Computed values

compound	system	theory	remark	Fermi contact term for ⁶⁹Ga [MHz]	Ga-69 dipolar hyperfine constant A_dip (A∥ = A_iso + 2A_dip) [MHz]
β-gallium oxide	N_i, charge +2, spin 1/2, about C1 symmetry, nucleus: Ga with 3 O at 1.79 to 1.82 Å and 1 N at 1.98 Å, 1.98 Å from the atom with the most spin	PBEsol on HSE06 geometries	the isotropic part lacks core polarization	-31.9	-2.05